First-principles data

YPdGa₆ (P4/mmm, tetragonal)
functional: DFT-r2SCAN
highest vibration at Γ, without the longitudinal shift: 274 cm⁻¹
lowest optical vibration: 40 cm⁻¹
frequency of Y in step with its own copies: 76 cm⁻¹